Computed values

Q: What does r²SCAN give for near-interfacial O_i defect in an a-HfO2/a-InGaZn4O7 stack (distance to interface 2 = 0.1 Å, in a-HfO2, CN(O) = 1 at q = +2, CN(Hf) = 2 and CN(In) = 1 at q = -2) (remark: one site in one model; a metastable level in HSE06; the glass itself may hold the carrier; the defect moves or rebonds away from this site; not converged with the cell's size; its depth differs with its charge; the same calculation in HSE06 missed its lab check)?
A: The defect level (-1/-2) above EV of a-InGaZn4O7 is 0.20 eV.